Computed values

* rhombohedral ordered PbZr0.5Ti0.5O3 in R3m, no. 160: DFT-LDA average volume per atom 13.0 Å³/atom
* tetragonal ordered NaTa0.5Nb0.5O3 in P4/mmm, no. 123, +2.25% shear deformation between [001] and [100]: GGA-PBEsol (remark: doubtful) hole eff. mass (directional harmonic avg.) 1.642 m_0
* trigonal Ge7Si5 in P3m1, no. 156, under biaxial strain of -1.5% in the (10-10) plane: GFN1-xTB (tight binding) average volume per atom 22.9 Å³/atom
* CsCl-type BeCo: HSE (remark: doubtful) magnetic moment 0.18 Bohr magnetons per atom
* cubic sodium hexafluoroindate in Fm-3m, no. 225: r²SCAN cell parameter a 8.404 angstrom, calculated density 3.333 g cm⁻³, average nearest-neighbor distance 2.249 angstrom
* cubic trisilicon tetranitride, under biaxial strain of -0.8% in the (110) plane: GGA-PBEsol strain energy per atom 2.666 meV per atom, mean in-plane stress (negative in compression) -6.367 GPa
* cubic barium zirconium oxide in Pm-3m, no. 221: mBJ CBM effective mass 0.60 m_0
* orthorhombic CuAlSiSe4 in Aem2, no. 39: PET-OMAD-S (machine-learned potential) B0 43 GPa
* tetragonal LiMg6GaO8 in P4/mmm, no. 123: GGA-PBEsol average volume per atom 9.3 Å³/atom
* monoclinic ordered Sc0.5In0.5N in C2, no. 5: PET-OMAD-S (machine-learned potential) (remark: without LO-TO splitting) ω_max(Γ) 577 cm-1
* Hf7ZrC8 in C2/m, at 5 GPa: GGA-PBE electronic density of states near the Fermi level (within about 0.4 eV) 0.141 states/eV per atom
* rhombohedral Mn2NiAuSb2 in R3m, no. 160: PET-OMat-S (machine-learned potential) average volume per atom 19.8 Å³/atom